Computed values

Formula  System  Theory  Remark  Stable charge across the gap of amorphous InGaZnO4 [e]
interstitial H near the interface of amorphous SiO2 on amorphous InGaZnO4 (model 2)  4.0 Å into the amorphous SiO2 from interface 2, bonded to 1 O at charge +1, bonded to 1 Si at charge -1  r²SCAN  one site in one model; shallow levels aren't counted; its depth differs with its charge  1